Calculated properties

compound  symmetry  case  functional  remark  ²⁹Si Fermi contact term [MHz]  anisotropic ²⁹Si hyperfine constant b (A∥ = a + 2b) [MHz]
4H-carborundum  P6$_3$mc  Pd$_\text{Si}$, 4H polytype, charge +1, spin 1/2, on the hexagonal site of Si, about C3v symmetry, nucleus: Si with 4 C at 1.87 to 1.88 Å, 5.01 Å from the atom with the most spin, mean of 3 alike  DD-PBE0 on HSE06 geometries  the isotropic part lacks core polarization  -12.4  -1.37